DFT results

ZrSnSeS3, 2D form; LDA; formation energy: -0.91 eV atom⁻¹
hafnium ditelluride (space group P-3m1), 2D form, 2-layer; rev-vdW-DF2; cleaving energy: 0.38 J m⁻²